DFT results

Cs1 Cu1 O2 [Cmcm] by B3LYP (remark: doubtful) => theoretical maximum gap around the Fermi energy 3.170 eV